First-principles data

Crystal  System  Theory  Remark  Si 2p3/2 binding energy (referenced to the vacuum level of the adsorbate-free surface, calibrated to one measured line) [eV]  ΔEB(Si 2p3/2) relative to the substrate line [eV]
hydrogen-terminated silicon (110) with one hydrogen atom on each outermost silicon atom  surface Si atom (bonded to H and 3 Si; 2.0 Å below the adsorbate-free surface's top heavy atom) beside reacted F2 (split into 2 × F (on Si)), 0.80 nm⁻² coverage  HSE06 ΔSCF on r2SCAN+rVV10 geometries  other products may be lower  104.14  0.18